- cubic perovskite SrSiO3, rhodium substituting for strontium (RhSr), 1 in every 8 substituted: r²SCAN total spin magnetic moment of the cell 3 μ_B, largest single-site spin moment (m_max) 2.414 μ_B
- FeSeS (P21/c), P substituting for S, 1 in 8: r2SCAN+rVV10 total spin magnetic moment of the cell 1 μ_B, largest single-site spin moment (m_max) 0.600 μ_B
- RuAgF6 (R-3), neutral Ag interstitial, 32-atom cell: SCAN total spin magnetic moment of the cell 11 μ_B, largest single-site spin moment (m_max) 1.945 μ_B
- SrBiSe2F, germanium substituting for bismuth (GeBi) in a sheet, 1 in every 4 substituted: r2SCAN+rVV10 (remark: doubtful) total spin magnetic moment of the cell 0.125 μ_B, largest single-site spin moment (m_max) 0.028 μ_B
- TlAu3O6 (C2/m), Mn substituting for Au (site 2 of 2), 1 in 9: AK13 total spin magnetic moment of the cell 4.001 μ_B, largest single-site spin moment (m_max) 3.778 μ_B
- In7AlP7As (Pm), neutral phosphorus vacancy (VP) (site 3 of 7), simulation box of 32 atoms: TASK (remark: doubtful) total spin magnetic moment of the cell 0.333 μ_B, largest single-site spin moment (m_max) 0.054 μ_B
- Ba4Ru3O10 (Cmce), iron substituting for ruthenium (FeRu) (site 1 of 2), 1 in every 6 substituted: GGA-PBEsol (remark: doubtful: the cells may be in different spin or electronic states, so their differences needn't come from the stated change) total spin magnetic moment of the cell 1.996 μ_B
- D019 Ni3In, silicon substituting for indium (SiIn), 1 in every 6 substituted: r²SCAN (remark: doubtful) total spin magnetic moment of the cell 3.817 μ_B
- Ba3NiO4 (R-3c), titanium substituting for nickel (TiNi), 1 in every 4 substituted: GGA-PBEsol total spin magnetic moment of the cell 6 μ_B
- scheelite ZrGeO4, gadolinium substituting for zirconium (GdZr), 1 in every 4 substituted: PBEsol+SOC total spin magnetic moment of the cell 5.957 μ_B, largest single-site spin moment (m_max) 6.695 μ_B, maximum absolute local orbital moment 0.023 μ_B
- monoclinic LaVO4, cerium substituting for lanthanum (Ce_La), 1 in every 4 substituted: r²SCAN total spin magnetic moment of the cell 1 μ_B, largest single-site spin moment (m_max) 0.937 μ_B
- BeHgS₂ (beryllium mercury sulfide) (I4̄2d), substitutional silver on the beryllium site, 1 out of 8: r2SCAN-L (remark: doubtful) total spin magnetic moment of the cell 0.334 μ_B, largest single-site spin moment (m_max) 0.061 μ_B